Formula; Space group; lab value; Method; Result
Na₂Tl₃RhF₉; No. 164; -; hybrid DFT (HSE06); theoretical lowest direct bandgap 0.81 eV
FeV2S4; C2/m; -; hybrid DFT (HSE06); theoretical lowest direct bandgap 1.19 eV
TlAs₄O₆Br; No. 191; -; r²SCAN+rVV10; "theoretical lowest direct bandgap 3.96 eV; theoretical band gap with SOC 3.63 eV"
C₁₂H₁₂I₃N₂Sb; No. 2; -; hybrid DFT (HSE06); "theoretical lowest direct bandgap 2.92 eV; theoretical band gap with SOC 2.79 eV; theoretical E_g^dir (with SOC) 2.79 eV"
C₁₈H₁₄N₂O₄Zn; No. 15; -; hybrid DFT (HSE06); "theoretical lowest direct bandgap 4.70 eV; theoretical band gap with SOC 4.70 eV"
Li₄VI₆F; No. 8; -; hybrid DFT (HSE06); "theoretical lowest direct bandgap 1.94 eV; theoretical band gap with SOC 1.73 eV"
LiMn₃S₆; No. 12; -; hybrid DFT (HSE06); theoretical lowest direct bandgap 0.71 eV
12R-PbI2; R-3m; PbI2 (P-3m1): band gap 2.32 eV (298 K, direct), band gap 2.52 eV (bulk crystal); hybrid DFT (HSE06); "theoretical lowest direct bandgap 2.94 eV; theoretical band gap with SOC 2.05 eV; theoretical E_g^dir (with SOC) 2.05 eV"
Ag₂OsBr₆; No. 148; -; r²SCAN+rVV10; "theoretical lowest direct bandgap 0.23 eV; theoretical band gap with SOC 0.22 eV"
K₃SrMg₂Cl₉; No. 164; -; hybrid DFT (HSE06); "theoretical lowest direct bandgap 6.19 eV; theoretical band gap with SOC 6.09 eV"
NaSbPo₂; No. 15; -; hybrid DFT (HSE06); "theoretical lowest direct bandgap 0.14 eV; theoretical band gap with SOC 0.07 eV; theoretical E_g^dir (with SOC) 0.11 eV"
Ca₂BiAt; No. 166; -; hybrid DFT (HSE06); "theoretical lowest direct bandgap 1.29 eV; theoretical band gap with SOC 0.71 eV; theoretical E_g^dir (with SOC) 0.71 eV"